WC run on W₂FeB₂ (space group Immm, No. 71), (100)-oriented surface, 11.1 Å film (remark: doubtful) finished: DOS within ~0.2 eV of EF = 0.739 states/eV per atom